{"compound": "gaseous AlH2(tBu)", "system": "name: (tert-butyl)dihydridoaluminium", "method": "r2SCAN-D4//ωB97X-D3(BJ)", "adiabatic ionization energy [eV]": 7.78}
{"compound": "NH2* on Ru(0001) at an acac precoverage of 1.9 nm⁻²", "system": "1.59 nm² cell, acac: acetylacetonate", "method": "optB88-vdW//rev-vdW-DF2", "remark": "the same calculation in rev-vdW-DF2 missed its lab check on clean surfaces", "formation energy (against NH3(g) and H2(g)) [eV]": -0.75}
{"compound": "single Rh atom on freestanding 1T-ZrS2 monolayer with one S vacancy in the top S layer", "system": "adsorption site on approach from below", "method": "r2SCAN+rVV10", "remark": "this method missed its lab check", "height above the sheet's mid-plane [Å]": -1.54}
{"compound": "reaction Ni(CH3C(O)CC(CH3)O)(acac)* → Ni(acac)* + CH3C(O)CC(CH3)O* on Al/Ni-terminated NiAl(110)", "system": "acac: acetylacetonate", "method": "RPBE//rev-vdW-DF2", "remark": "no saddle was found on the path", "energy of the proposed path's top above the adsorbed reactant [eV]": 0.12}
{"compound": "α-cristobalite SiO2(101) terminated by 4.9 non-geminal single silanol groups per nm²", "system": "reaction O-SiH2I* + O3 → O-SiHI(OOOH)* (oxidant's insertion; following O-H* + SiH2I2 → O-SiH2I* + HI; the grafted Si is bonded to one O of the surface), lateral cell area of 1.63 nm²", "method": "HSE06-D3(BJ)//r2SCAN+rVV10", "remark": "not checked against measurements; one determinant describes ozone poorly", "activation barrier (from the adsorbed state) [eV]": 0.27, "transition-state energy (relative to the separated reactants) [eV]": 0.12, "reverse barrier [eV]": 3.91, "overall barrier (largest rise from any state to a later one) [eV]": 0.27}
{"compound": "Sc-substituted GaN in the layered hexagonal phase, kept flat, with Sc at 50% cation-site occupancy", "system": "wz (0001) in-plane lattice, ε_∥ = -1%, 1 SQS, Ga24Sc24N48", "method": "DFT (PBEsol)", "remark": "the same calculation in HSE06 missed its lab check", "calculated band gap (counting any defect levels) [eV]": 1.41}
{"compound": "bare Mo(110)", "system": "reaction InCp → In* + C5H5* (InCp = (cyclopentadienyl)indium), 1.12 nm² cell", "method": "r2SCAN+rVV10", "In-C distance at the transition state (a bond that the reaction breaks, shortest of 5) [Å]": 2.79, "In-C distance at the transition state (a bond that the reaction breaks, longest of 5) [Å]": 4.55, "lower bound on the transition state's imaginary frequency [cm-1]": 46, "zero-point correction to the transition-state energy (relative to the separated reactants) [eV]": -0.09}
{"compound": "(111) surface of silicon with every outermost atom terminated by a single hydrogen atom", "system": "etch step (*Si)SiH3 + HF(g) + H2O(g) → *SiH + H2O(g) + SiH3F(g) (HF breaking the last Si-Si back bond, with H2O as the proton's relay), 1.15 nm² slab model", "method": "HSE06-D3(BJ)//r2SCAN+rVV10 with a ωB97M-V cluster correction", "remark": "not checked against measurements", "co-adsorption energy of both molecules before reaction (negative if bound) [eV]": -0.63, "reaction energy (from the separated reactants to the separated products) [eV]": -0.96, "reaction energy (from the separated reactants to the adsorbed products, before desorption) [eV]": -1.39, "desorption energy of both gaseous products [eV]": 0.43}